Computed values

Compound & Space group & System & Functional & Remark & Result \\
\hline
amorphous gallium zinc oxide with an atomic Ga:Zn ratio of 1:1 & - & Ga atom (bonded to 4 O; 3.63 Å from the defect) at an O vacancy (charge +2; the missing O was bonded to 1 Ga and 2 Zn; nearest metals Ga at 2.3 Å, Zn at 2.4 Å, Zn at 2.9 Å, Ga at 2.9 Å and Ga at 3.1 Å) & HSE06 on r2SCAN geometries & such values missed their lab check; a learned potential made the glass & ⁷¹Ga C_Q 14.6 MHz \\
isolated Ga atom on 2×1-reconstructed Si(100) with each dimer atom capped by one H & - & - & r2SCAN+rVV10 & this method missed its lab check on metal adatoms & adatom binding energy relative to the free atom (negative = bound) -1.134 eV \\
4H-carborundum & P6$_{3}$mc & point defect Mo$_{Si}$, 4H polytype, charge -1, spin 3/2, on the quasi-cubic site of Si, about Cs symmetry, nucleus: Si with 4 C at 1.85 to 1.91 Å, 3.06 Å from the atom with the most spin, mean of 3 alike & HSE06 & the isotropic part lacks core polarization & eigenvalue of A(²⁹Si) closest to zero -15.9 MHz; ²⁹Si principal hyperfine coupling constant (intermediate in magnitude) -16.2 MHz; largest-magnitude principal component of A(²⁹Si) -18.8 MHz \\
clean (110) face of GaAs & - & neutral Mg atom on Ga's site, A = 1.35 nm² per surface cell & r2SCAN+rVV10 & this method missed its lab check & E$_{seg}$ (layer 6 → top layer), negative if favorable -0.17 eV; ΔE$_{seg}$ from layer 6 to layer 2, negative when the atom prefers layer 2 -0.18 eV; E$_{seg}$(6→3), negative = favourable -0.03 eV; E(layer 4) − E(layer 6) -0.01 eV \\
hydrogenated amorphous Si network (H$_{12}$Si$_{108}$) in which 10% of the atoms are H & - & reaction Si-Si + HBr → Si-Br + H-Si of one molecule with one Si-Si bond, local geometry of one bond chosen for a low-lying saddle point: length 2.43 Å, target Si attached to 4 Si, departing Si attached to 4 Si at 94°, 104° and 126° relative to the bond & r2SCAN on r2SCAN+rVV10 geometries & not checked against measurements; a learned potential made the glass; some cells of the glass have a lower form & energy of the pre-reaction complex relative to the gas-phase molecule and the bare glass -0.07 eV \\
amorphous In-Zn oxide (In:Zn = 2:1) & - & In atom (bonded to 5 O; 2.99 Å from the defect) at interstitial H (charge +1; as a hydroxyl; nearest metals Zn at 2.3 Å, In at 2.6 Å, In at 2.7 Å, In at 2.8 Å and In at 3.0 Å) & r2SCAN & such values missed their lab check, which had only other elements; a learned potential made the glass & C_Q (e²qQ/h) of ¹¹⁵In -156 MHz; EFG asymmetry parameter η 0.79 \\
a-InGaZnO (In:Ga:Zn = 3:2:1) & - & Ga atom (bonded to 4 O at 1.79 to 1.90 Å), melt-quench model no. 4, without defects & HSE06 on r2SCAN geometries & such values missed their lab check; a learned potential made the glass & ⁷¹Ga C_Q 23.2 MHz \\
antiferrodistortive strontium titanium oxide & - & point defect Zn$_{Ti}$, μ$_{tot}$(q = -1) = 1 μB, μ$_{tot}$(q = -2) = 0 μB & HISS & one charge is never the lowest (negative U); depends on the cell's size; may include a distortion of the host itself & configuration-coordinate difference ΔQ between the q = -1 and q = -2 equilibrium geometries 3.81 amu^½ Å; ΔR$_{max}$ between charge states -1 and -2 0.20 Å \\